First-principles data

Crystal & Symmetry & Case & Method & Remark & Work function [eV] \\
\hline
Y2AgSe & Cmcm & (001) surface, 8.3 Å film & DFT-r2SCAN & - & 3.23 \\
TaPtS₂Se₂ & Cm, #8 & 2D sheet, thickness of 3 layers & HSE06+D3(BJ) & doubtful & 4.71 \\
intermetallic RhAl₃ & P6₃/mmc, #194 & (0001) surface, film 15.5 angstroms in thickness & BLYP & - & 3.68 \\
purple plague (AuAl₂) & - & (311) surface, film 16.3 angstroms in thickness & vdW-DF2 & - & 4.82 \\